formula  symmetry  method  result
BiZn4Sb7  P21  r2SCAN+rVV10  V/N 31.1 Å³ per atom
AgLiSe  P4/nmm  r2SCAN+D4  shear modulus 20 GPa; Young modulus 53 GPa
Sn3BiTe2  P-3m1  r2SCAN+rVV10, from the optical spectrum  Drude plasma energy ħω_p 2.22 eV
AlTaO4  I41md  HSE06  calculated lowest direct bandgap 4.31 eV; calculated SOC-corrected band gap 4.29 eV
LaGaN2  P3121  G0W0 with the Bethe-Salpeter equation (from r2SCAN)  energy of the lowest-lying direct excitonic state at the G₀W₀+BSE level 3.87 eV; calculated electron–hole binding energy counted in the optical gap E_opt 0.21 eV
Hf2Tb2O7 pyrochlore  -  r2SCAN  V/N 13.1 Å³ per atom
SnAu2Tb2  P4/mbm  r2SCAN, from the optical spectrum  Drude plasma energy ħω_p 4.34 eV
TbAl2Ge2  P-3m1  r2SCAN  shear modulus 41 GPa; Young modulus 105 GPa